Task: estimate the RPBE+D3 result for antiperovskite Ca3PbO (Pm-3m) (at 1 GPa) (remark: doubtful).
Answer: longitudinal acoustic velocity (polycrystalline average) 4.498 km/s, transverse sound velocity v_t of the polycrystalline aggregate 2.787 km/s and Θ_D (elastic) 320.9 K

Q: What does TASK give for InGa4P5 (Imm2) (+4.5% uniaxial strain along [100])?
A: The calculated direct band gap is 2.075 eV.